{"formula": "Hf-Zr-Ag compound HfZrAg", "sg": "I4mm, no. 107", "case": "(100) face, slab thickness = 6.4 Å", "xc": "LDA", "remark": "doubtful: it includes the strain energy of another functional's geometry", "surface energy [J/m²]": 2.05}